{"compound": "Ti4C3N", "space_group": "R-3m", "system": "neutral C-on-N antisite, 32-atom cell, from the pure elements", "method": "PBEsol", "defect formation enthalpy ΔH_f [eV]": 2.01}